First-principles data

r2SCAN gives Cuᵢ in TiTaN₂ [I4₁/amd] (alloy with an ordered atomic arrangement) (remark: not checked against measurements) a solution energy (against bulk Cu) of 7.09 eV.
PBEsol on r2SCAN geometries gives Ti_Ir in Ir (iridium) [Fm3̄m] (remark: not checked against measurements) a solution energy (against bulk Ti) of -2.82 eV.